Simulation summary

## cubic ScGa3N4 in Pm-3m, cubic
DFT (LDA) results
remark: doubtful: it includes the strain energy of another functional's geometry
energy of mixing from ScN and GaN in the Fm-3m structure: 81.63 meV/atom